Computed values

According to DFT-PBEsol, Co5W (10-10) (space group P-62m) (3.8-Å-thick slab) has an electron work function of 4.66 eV.

At the GAM level, the (11-20) surface of PtPdNi2 (space group R-3m) (8.0 Å film) shows an electron work function of 4.64 eV.

At the HISS level, the (10-11) surface of MgRh2Bi4 (space group R-3m) (7.7 Å film) shows an electron work function of 4.36 eV.

At the HISS level, CV3 (010) (space group Cmcm) (12.6-Å-thick slab) shows an electron work function of 4.13 eV.

At the DFT-PBEsol level, Co3Pd2Pt (100) (space group C2/m) (16.4-Å-thick slab) shows an electron work function of 4.91 eV.

At the HLE17 level, Al3Ga2Mg3Pd (10-10) (space group P-62m) (5.9-Å-thick slab) shows an electron work function of 4.36 eV.

At the DFT-PBEsol level, Ga2O7V2 (110) (space group C2/m) (9.7-Å-thick slab) shows an electron work function of 4.53 eV.

At the HSE12s level, Al5Ni2TaTi2 (100) (space group P4/mbm) (12.9-Å-thick slab) shows an electron work function of 4.04 eV.

At the DFT-PBEsol level, AlC2SbZr4 (11-20) (space group P-6m2) (8.3-Å-thick slab) shows an electron work function of 3.42 eV.

At the DFT (r2SCAN) level, the (110) surface of LiNi2Si (space group Fm-3m) (5.8 Å film) shows an electron work function of 4.00 eV.

According to OFR2, the (100) surface of LaPd2Ga2 (space group P4/nmm) (4.4 Å film) has an electron work function of 3.93 eV.

At the DFT (r2SCAN) level, Ca3In2Mg3 (10-10) (space group P-62m) (20.8-Å-thick slab) shows an electron work function of 3.17 eV.